Calculated properties

formula & case & method & remark & mean Born effective charge of Y [e] & mean Born effective charge of Hf [e] & mean Born effective charge of V [e] & mean Born effective charge of O [e] \\
\hline
tetragonal (P42/nmc) HfO2 with Y on 9.38% of the cation sites and V on 9.38% of the cation sites & stress-free, one quasi-random Hf26Y3V3O64 cell & r²SCAN+rVV10 & the tetragonal cell is distorted, and is tetragonal only on average; the cell is held, and may deform if free & 4.05 & 5.30 & 4.93 & -2.58 \\